DFT results

Crystal & Space group & System & Method & Remark & Result \\
\hline
amorphous oxide of In and Ga in the atomic ratio 3:1 & - & Ga atom (bonded to 5 O; 3.83 Å from the defect) at interstitial H (charge -1; as a hydroxyl; nearest metals In at 2.6 Å, Ga at 2.6 Å, In at 2.8 Å, In at 2.8 Å and In at 3.1 Å) & HSE06 on r2SCAN geometries & such values missed their lab check; a learned potential made the glass; it may ionize in a larger cell; metals trap two of the electrons, and in HSE06 such forms are almost never as stable as charge +1; includes a lasting rearrangement of the glass & ⁷¹Ga quadrupole coupling C_Q (eQV_zz/h) -14.2 MHz \\
SiF$_{3}$-OSi(OH)$_{3}$ + OH⁻ + N(CH$_{3}$)$_{4}$⁺ reaction (aqueous, Si-O cleavage, SiO$_{2}$ cluster model) & - & 3 further explicit waters, etchant at 1 mol/L, its parts already together, associative path & ωB97M-V/C-PCM//B3LYP-D4 & this method missed its lab check & G$_{rel}$ of the reactant complex (RC) at 25 °C, with the infinitely separated reactants set to zero -42.6 kJ/mol; ΔG at 25 °C from the separated reactants to the first transition state (Si–O bond formation with hydrogen transfer) -36.4 kJ/mol; Gibbs energy change from the separated reactants to the first intermediate (adduct) at 25 °C -105.7 kJ/mol; free energy of the second transition state (formation of the Si–O bond) relative to the isolated reactants at 25 °C -65.6 kJ/mol; G(INT2, adduct) − G(separated reactants) at 25 °C -75.0 kJ/mol; ΔG(separated reactants → TS3) at 25 °C with 3 H transfers in TS3 -27.3 kJ/mol \\
aqueous cleavage of the Si-C bond of Si(OH)3-CH2SiH3 (a cluster model of SiC or SiCO) by water (helped by ethylenediamine) & - & 3 further explicit waters, etchant at 1 mol/L, associative path & ωB97M-V/SMD//B3LYP-D4 & this method missed its lab check & Δ‡G at 25 °C (greatest increase from the reactants or any preceding local minimum) 117.8 kJ/mol; log10 of the Eyring rate constant per bond (s⁻¹) at 25 °C and 1 M etchant -7.8; Eyring log(k$_{2}$/M⁻¹ s⁻¹) per bond at 25 °C and infinite dilution -7.8 \\
two-atom system of uncharged He and Sr in free space & - & lowest electronic state found, relative to the separate atoms & scalar-relativistic PBE0 & not checked against measurements & two-body interaction energy at 0.07 Å separation 9115.5 eV; two-body interaction energy at 0.1 Å separation 5341.6 eV; two-body interaction energy at 0.125 Å separation 3713.5 eV; two-body interaction energy at 0.15 Å separation 2695.2 eV; two-body interaction energy at 0.2 Å separation 1555.9 eV; two-body interaction energy at 0.25 Å separation 992.3 eV \\
a-In–Ga–Zn–O with cation ratio In:Ga:Zn = 3:1:2 & - & O atom (of a hydroxyl; neighbours Zn at 2.14 Å (which has 5 O), In at 2.15 Å (6 O), In at 2.57 Å (6 O); H at 0.979 Å; 0.98 Å from the defect) at interstitial H (charge +1; as a hydroxyl; nearest metals Zn at 2.4 Å, In at 2.5 Å, In at 2.7 Å, Ga at 3.0 Å and In at 3.0 Å), 1 eV broadening, energy scale calibrated to ZnO's measured peak & r2SCAN with half a core hole & not checked against measurements; a learned potential made the glass & X-ray absorption cross-section σ at O K-edge peak 1 of 3 0.81 Mb; absolute height of the 2nd of 3 peaks in the oxygen K-edge absorption spectrum 1.40 Mb; σ$_{peak}$ (O K-edge XAS, peak 3 of 3) 0.44 Mb \\
two-atom system of uncharged Sc and Te in free space & - & lowest electronic state found, relative to the separate atoms & scalar-relativistic CCSD(T) & not checked against measurements & two-body interaction energy at 2.2 Å separation -2.263 eV \\
one Rh atom on free-standing monolayer 1T-PtS2 with one S vacancy in the upper face & - & - & r2SCAN+rVV10 & this method missed its lab check & E$_{bind}$ at the most favourable binding site, free-atom reference, positive when bound 4.82 eV; saddle-point energy for passing through, measured from the free-atom limit -2.08 eV; ΔE at the most stable site vs. bulk Rh 0.97 eV; energy of the penetration transition state referenced to bulk Rh 3.71 eV; energy of the most strongly bound site measured from the adatom state on the pristine sheet -1.81 eV; relative energy of the pass-through transition state (zero: adatom on pristine sheet) 0.92 eV \\
Σ59 (3 3 10)[1-10] symmetric tilt grain boundary in bcc Nb & - & - & r2SCAN & not checked against measurements & bulk W$_{sep}$ on the GB planes 5.10 J m⁻² \\
amorphous GeS2 & - & reaction Ge-S + HF → Ge-F + H-S of one molecule with one Ge-S bond, at one 2.25 Å bond picked for a low transition state, with the attacked Ge bonded to 4 S, and the leaving S to 2 Ge at an angle of 104° to the bond, at the transition state & r2SCAN+rVV10 & a learned potential made the glass; other bonds change too; the highest of 2 saddles; a higher saddle may lie on the way & internuclear distance r between the attacked germanium and the leaving sulfur 3.21 Å; distance from the molecule-derived F to the attacked Ge site 3.46 Å; r(F_mol···H_transferred) 0.95 Å; distance between the leaving-group sulfur and the transferring hydrogen 3.43 Å \\
Al3 Y1 & P6$_{3}$/mmc & jump of one host Y atom into a neighboring Y vacancy, 4.29 Å jump with fractional vector 0.33, 0.67, 0.5 & r2SCAN & not checked against measurements; may depend on the cell's size & migration barrier 4.59 eV \\
the gas-phase reaction NH3 + SiH(OSiH3)3 → H2 + Si(NH2)(OSiH3)3 & - & second reactant: a molecular model of a hydride; surface modeled: silica & transition-state theory with Eckart tunneling on ωB97M-V//ωB97X-D3(BJ) & not checked against measurements & log10 k at 100 °C (high-pressure limit, k in cm³ molecule⁻¹ s⁻¹) -33.8; log10 k at 200 °C (high-pressure limit, k in cm³ molecule⁻¹ s⁻¹) -29.6; log10 k at 300 °C (high-pressure limit, k in cm³ molecule⁻¹ s⁻¹) -26.8; log10 k at 400 °C (high-pressure limit, k in cm³ molecule⁻¹ s⁻¹) -24.8 \\
dissociation of adsorbed AlHCl into adsorbed AlH and Cl on Mo(110) & - & - & optB88-vdW//rev-vdW-DF2 & the same calculation in rev-vdW-DF2 missed its lab check; further bonds break past the saddle & E$_{TS}$ − E$_{IS}$, with the adsorbed reactant as initial state 0.37 eV \\
4H-SiC & - & pair made of titanium replacing silicon and a vacancy on the silicon sublattice (TiSi–VSi), 4H polytype, charge -2, spin 1, on the hexagonal site of Si and the quasi-cubic site of Si, about Cs symmetry, nucleus: Si with 4 C at 1.84 to 1.91 Å, 3.65 Å from the atom with the most spin & PBEsol on HSE06 geometries & - & Voronoi spin population of the atom 0.007 electrons \\
8-formula-unit perovskite BaTiO$_{3}$ cell containing 2 Y in place of Ti and 1 vacant O site & - & lowest arrangement found, stress-free, space group P1, pseudocubic axes a ≤ b ≤ c & PBEsol on r2SCAN+rVV10 geometries & not checked against measurements & mean Born dynamical charge of barium in the a direction 2.72 e; average Born effective charge of Ba along the b axis 2.73 e; average Born effective charge of Ba along the c axis 2.84 e; mean Born dynamical charge of yttrium in the a direction 4.65 e; average Born effective charge of Y along the b axis 4.67 e; average Born effective charge of Y along the c axis 4.89 e \\
clean Si(001)-(2×1) surface with Ge as the topmost atomic layer & - & neutral In atom on Si's site, 2.36 nm² cell & r2SCAN+rVV10 & - & ⟨d(In–host)⟩ for In in atomic layer 2 2.66 Å; mean length of the In atom's bonds to the host (in the third atomic layer (between the dimer rows)) 2.57 Å; mean length of the In atom's bonds to the host (in the third atomic layer (under a dimer row)) 2.77 Å; mean length of the In atom's bonds to the host (in the fourth atomic layer (between the dimer rows)) 2.56 Å; d$_{avg}$ of the In–host bonds with In in atomic layer 6 2.53 Å; mean length of the In atom's bonds to the host (in the ninth atomic layer) 2.53 Å \\
dipolar dissociation (DD) channel e + V(O)H$_{2}$ → O⁻ + [VH$_{2}$]⁺ + e (gas phase, rearranged cation) & - & - & r2SCAN-D4//ωB97X-D3(BJ) & not checked against measurements & minimum energy thermochemically required for the reaction at 0 K 12.09 eV \\
gas-phase dissociative electron attachment e⁻ + Ti(C5Me5)(OMe)2 → Ti(C5Me5)(OMe)⁻ + OCH3 & - & - & PBE0-D3(BJ)//ωB97X-D3(BJ) & not checked against measurements; a ground state's spin is unsure & minimum energy thermochemically required for the reaction at 0 K 4.25 eV \\
GeSi3 & P-4m2 & interstitial Li, an ordered alloy, in the growth that favours it most, with chemical potentials relative to the elements of -0.6 eV for Li & r2SCAN with HSE06 band edges & a lower state may be missing; not checked against measurements & E$_{form}$ at the VBM (q = +1) 0.04 eV; midgap formation energy 0.50 eV \\
am-InGaZnO$_{4}$ & - & O atom (of those within 4 Å) whose 1s level changes most at an O vacancy holding one H (charge +1) & LAK on r2SCAN geometries & such values missed their lab check; a learned potential made the glass; some sites aren't minima in HSE06; some sites include a lasting rearrangement of the glass & size of the quadrupole coupling C_Q of ¹⁷O (mean over the 7 sites where it's bonded to 2 In, 1 Ga and 1 Zn) 2.56 MHz; mean absolute nuclear quadrupole coupling constant C_Q of oxygen-17 across the 3 sites bonded to 2 indium and 2 zinc neighbours 1.80 MHz; mean absolute nuclear quadrupole coupling constant C_Q of oxygen-17 across the 4 sites bonded to 3 indium and 1 zinc neighbours 2.24 MHz; mean absolute nuclear quadrupole coupling constant C_Q of oxygen-17 across the 5 sites bonded to 1 indium and 2 gallium neighbours 5.44 MHz; size of the quadrupole coupling C_Q of ¹⁷O (mean over the 3 sites where it's bonded to 1 In, 2 Ga and 1 Zn) 2.64 MHz; size of the quadrupole coupling C_Q of ¹⁷O (mean over the 4 sites where it's bonded to 1 In, 1 Ga and 1 Zn) 4.55 MHz \\
dissociation of adsorbed CH$_{3}$CH(CH$_{3}$)NC(CH$_{3}$)NC(CH$_{2}$)CH$_{2}$ into adsorbed CH$_{3}$C(CH$_{3}$)NC(CH$_{3}$)NC(CH$_{2}$)CH$_{2}$ and H on Cu(111) & - & - & rev-vdW-DF2 & - & C-H bond length in the transition state (breaking bond) 1.84 Å; magnitude of the imaginary frequency at the transition state in the rigid-slab approximation 603 cm^-1; net adsorbate charge at the transition state from Bader analysis -0.69 e; ZPE(TS) − ZPE(reactant state) -0.20 eV \\
LiNbO3 & R3c & LiNbO3-type structure, in uniaxial strain normal to (0001), lateral lattice held & RPBE & - & true stress at 1.2% tensile strain 2.21 GPa; true stress at 3% tensile strain 5.25 GPa; true stress at 6% tensile strain 9.59 GPa; true stress at 9% tensile strain 13.0 GPa \\
dissociation of adsorbed (CH$_{3}$)$_{3}$CN into CH$_{3}$C(CH$_{2}$)(CH$_{3}$)N* and H* on Si-terminated t-WSi$_{2}$(112) (tetragonal) & - & - & RPBE//rev-vdW-DF2 & not checked against measurements & reaction energy relative to isolated adsorbed species, without coadsorbate interactions -0.52 eV \\
gaseous Ru(PhEt)(C4H6) & - & name: (butadiene)(ethylbenzene)ruthenium & r2SCAN-D4//ωB97X-D3(BJ) & not checked against measurements; the ion is at best metastable & EA (adiabatic) -0.41 eV; anion vertical detachment energy 0.32 eV \\
elementary step Ta(CH$_{3}$)F$_{4}$(ads) + H(ads) → TaF$_{4}$(ads) + CH$_{4}$(ads) on the Al-terminated (110) surface of Al$_{3}$Ta & - & - & harmonic transition-state theory on rev-vdW-DF2 & this method missed its lab check on barriers; a lower minimum lies just before the saddle & log10 of the forward rate coefficient in s⁻¹ per surface site at 200 °C, for unit coverages of the reactants 7.2; log10 of the forward rate coefficient in s⁻¹ per surface site at 300 °C, for unit coverages of the reactants 8.2; log10 of the forward rate coefficient in s⁻¹ per surface site at 400 °C, for unit coverages of the reactants 8.9 \\
the reaction C2H2* → 2 CH* on Si-terminated tetragonal MoSi2(112) precovered with 7.3 Si per nm² & - & 1.24 nm² cell & optB88-vdW//rev-vdW-DF2 & not checked against measurements; the surface itself rearranges; the layer rearranges into a lower form than its reference; the search may have missed a lower arrangement of the layer & reaction energy relative to isolated adsorbed species, without coadsorbate interactions 0.26 eV \\
β-Si$_{3}$N$_{4}$ & - & pair made of carbon replacing nitrogen and an oxygen interstitial ($\mathrm{C_{N}}$–$\mathrm{O_{i}}$), charge +2, spin 1/2, on the N site with 3 Si at a mean 1.73 Å, about C1 symmetry, nucleus: N with 1 C at 1.46 Å and 3 Si at 1.92 to 1.94 Å, 1.46 Å from the atom with the most spin & HSE06 & - & ¹⁴N principal hyperfine coupling constant (smallest in magnitude) 1.59 MHz; ¹⁴N A-tensor eigenvalue of intermediate magnitude -4.77 MHz; A(¹⁴N) principal value (largest in magnitude) -5.51 MHz; part of the ¹⁴N hyperfine constant a$_{iso}$ due to core-electron spin polarization -0.68 MHz \\
bare Ru(0001) & - & reaction HfCl4 → HfCl3* + Cl* at a full inhibitor layer of methanesulfonic acid (bound by MeSO3H → CH3SO3* + ½ H2; 5.7 per nm²), 1.57 nm² cell & optB88-vdW//r2SCAN+rVV10 & not checked against measurements; includes a rearrangement of the surface; the inhibitors move aside, over an unknown barrier; the top may be a constrained point on the way into the layer & E$_{TS}$ relative to the separated reactants 0.01 eV; inhibitor-induced shift in transition-state energy (inhibited minus uninhibited surface, each at its best site) 2.25 eV \\
Ca1 Ge1 Zn1 & P6$_{3}$/mmc & r2SCAN structure & r2SCAN + Boltzmann transport with a constant mean free path & not checked against measurements & transverse orbital magnetoresistance Δρ/ρ at Bλ = 100 T nm (averaged over three axes) 2.5 %; transverse orbital magnetoresistance Δρ/ρ at Bλ = 1000 T nm (averaged over three axes) 150 %; orbital magnetoresistance with field parallel to current (average of three axes, B times mean free path = 100 T nm) 0.24 %; orbital magnetoresistance with field parallel to current (average of three axes, B times mean free path = 1000 T nm) 3.9 % \\
gas-phase electron-impact dissociative ionization e + SiF$_{2}$Cl → SiFCl⁺ + F + 2e & - & - & PBE0-D3(BJ)//ωB97X-D3(BJ) & not checked against measurements & minimum energy thermochemically required for the reaction at 0 K 14.55 eV \\
ZrO2 & P42/nmc & N on O's site & DD-RSH-CAM & this charge state isn't settled & shortest N–O separation, defect charge +1 1.45 Å; off-centre displacement of the N atom at charge +1 0.05 Å; shortest N–Zr separation, defect charge -1 2.05 Å; off-centre displacement of the N atom at charge -1 0.11 Å \\
bare W(110) & - & F atom (bonded to Si, and to W of the surface; F-Si 1.70 Å, F-surface W 2.22 Å) of intact adsorbed SiF4, coverage 0.88 per nm² & PBEsol ΔSCF on r2SCAN+rVV10 geometries & its lab check passed, but had no case like this; partly dissociated, with a bond stretched by over 18%; at best metastable, as a reacted form is lower & F 1s core-level binding energy relative to E$_{F}$ (calibrated against one experimental peak) 685.81 eV \\
the gas-phase reaction HfCp2Cl2 + cyclo[CH2SiH2CH2SiH2] → Hf(CH2SiH2CH2SiH2Cl)Cp2Cl & - & second reactant: a molecular model of a carbosilane ring of two Si; surface modeled: a low-k organosilicate & r2SCAN-D4//ωB97X-D3(BJ) & not checked against measurements & ΔH$_{rxn}$ at 298 K -8.2 kJ/mol \\